* trigonal AgInPCl (P3m1, #156), (10-10) biaxial strain, ε = +3%: revPBE atomic volume 30 Å³ per atom
* ZrSiO4 (C2): GGA-PBE ρ 2.477 g/cc, average nearest-neighbor distance 1.765 Å, a 9.233 Å, cell length b 5.368 Å, c-axis lattice parameter 9.922 Å, lattice angle β of the conventional cell 92.06 deg [lab value: ZrSiO4 (zircon, I41/amd): density 4.65 g/cm³]
* orthorhombic SnGe (Imm2, #44), +2% biaxial (010) strain at constant perpendicular cell length: DFT-LDA (remark: doubtful) near-Fermi-level density of states (DOS, window half-width ≈ 0.2 eV) 0.144 states/eV per atom
* BiSbSeTe2, two-dimensional structure, +1.5% uniaxial strain along the shortest lattice vector: r2SCAN meta-GGA calculated bandgap 0.9 eV